{"formula": "hexagonal ZnO", "sg": "P6_3mc", "case": "wurtzite phase, tensile loading along [0001] at a fixed pressure of −2 GPa, remaining stresses relaxed, stress and strain measured from the hydrostatically loaded crystal", "xc": "DFT-PBEsol", "true stress at 1% elongation [GPa]": 1.53, "true stress at 2.5% elongation [GPa]": 3.93, "true stress at 5% elongation [GPa]": 8.21, "true stress at 7.5% elongation [GPa]": 12.8, "true stress at 10% elongation [GPa]": 17.3, "true stress at 12.5% elongation [GPa]": 21.5}
{"formula": "cubic RuSi", "sg": "Pm-3m", "case": "[221] tensile deformation with full transverse and shear relaxation", "xc": "DFT-r2SCAN", "remark": "past the first instability in r2SCAN", "true stress at 7.5% elongation [GPa]": 15.1, "true stress at 10% elongation [GPa]": 18.5, "true stress at 12.5% elongation [GPa]": 20.6, "true stress at 15% elongation [GPa]": 21.9, "true stress at 17.5% elongation [GPa]": 22.5, "true stress at 20% elongation [GPa]": 22.7}
{"formula": "hexagonal Co", "sg": "P6_3/mmc", "case": "uniaxial tension along [0001] superimposed on a constant hydrostatic tensile stress of 2 GPa, other stress components relaxed, stress and strain relative to the hydrostatic state", "xc": "RPBE", "remark": "past the first instability in PBEsol", "true stress at 12.5% elongation [GPa]": 25.3, "true stress at 15% elongation [GPa]": 27.5, "true stress at 17.5% elongation [GPa]": 29.0, "true stress at 20% elongation [GPa]": 29.9, "true stress at 22.5% elongation [GPa]": 30.4, "true stress at 25% elongation [GPa]": 30.4}
{"formula": "PtAl2", "sg": "Fm-3m", "case": "fluorite-type structure, under a constant hydrostatic pressure of 4 GPa, in tension along [100], other stresses relaxed, stress and strain counted from the hydrostatic state", "xc": "RPBE", "remark": "past the first instability in r2SCAN", "true stress at 10% elongation [GPa]": 7.05, "true stress at 12.5% elongation [GPa]": 8.53, "true stress at 15% elongation [GPa]": 10.4, "true stress at 17.5% elongation [GPa]": 12.1, "true stress at 20% elongation [GPa]": 14.2, "true stress at 22.5% elongation [GPa]": 16.5}
{"formula": "Mo", "sg": "Im-3m", "case": "ordered alloy with Rh substituting for 1 of 16 Mo atoms, neutral Mo15Rh supercell, space group Pm-3m, uniaxial tension along [100], transverse stresses relaxed", "xc": "DFT-PBEsol", "true stress at 12.5% elongation [GPa]": 23.1, "true stress at 15% elongation [GPa]": 20.6}